Computed values

[DD-PBE0 on HSE06 geometries] c-silicon, V_Si center, charge +1, spin 1/2, about D2d symmetry, nucleus: Si with 4 Si at 2.35 to 2.37 Å, 5.96 Å from the atom with the most spin, mean of 8 alike (remark: the ground state is unsure; may not be the lowest state of this charge; not fully relaxed; not the lowest state that a search found; rough, as it's sensitive to the k-mesh; the isotropic part lacks core polarization): isotropic ²⁹Si hyperfine coupling a = -3.26 MHz, axial ²⁹Si hyperfine coupling b (A∥ = a + 2b) = -1.03 MHz